Calculations on orthorhombic Ba2Au3Pb (space group Pmm2) with PET-MAD-S 1.6 (machine-learned potential) yield a compression modulus of 40 GPa.
Calculations on orthorhombic BaLaAgS3 (space group Cmcm) with DFT (PBEsol) yield a compression modulus of 50 GPa.
With PET-OMat-S (machine-learned potential), we obtain for cubic Ca6TiO8 (space group Fm-3m) a compression modulus of 104 GPa.
With DFT (PBEsol), we obtain for tetragonal Au2In (space group I4/mmm) a compression modulus of 115 GPa.